DFT results

Q: What does DFT-r2SCAN give for ordered CuI0.5Cl0.5 (I-42d, no. 122)?
A: The mean atoms-in-molecules (AIM) basin volume for Cu is 15.6 Å^3, the mean atoms-in-molecules (AIM) basin volume for I is 36.5 Å^3 and the mean atoms-in-molecules (AIM) basin volume for Cl is 24.6 Å^3.

Q: What does r2SCAN+rVV10 give for B2Br8KLi (R-3, no. 148)?
A: The mean atoms-in-molecules (AIM) basin volume for K is 22.7 Å^3, the mean atoms-in-molecules (AIM) basin volume for Li is 4.1 Å^3, the mean atoms-in-molecules (AIM) basin volume for B is 4.5 Å^3 and the mean atoms-in-molecules (AIM) basin volume for Br is 34.5 Å^3.